DFT results

| Crystal | Space group | System | Method | Remark | Log10 of the defect's own diffusion coefficient in cm²/s at 300 °C (in the basal plane) |
|---|---|---|---|---|---|
| WSi<sub>2</sub> | #139 | W on Si's site paired with one Si vacancy | r2SCAN + transition-state theory with r2SCAN vibrations | this method missed its lab check on diffusion in compounds; uses lower magnetic states in which it wasn't relaxed | -13.5 |
| MoSi<sub>2</sub> | #139 | silicon interstitial | r2SCAN + transition-state theory with r2SCAN vibrations | this method missed its lab check on diffusion in compounds | -5.6 |